DFT results

r²SCAN+rVV10 predicts that BaNb7O9(001) with a hexagonal Co(0001) overlayer has an interface separation energy of 1.38 J/m², a minimum distance across the interface d_min of 2.70 Å and an interfacial contact potential of 2.05 eV.